Simulation summary

WC run on ZrTi3S8 (space group R-3m) finished: bulk modulus = 51 GPa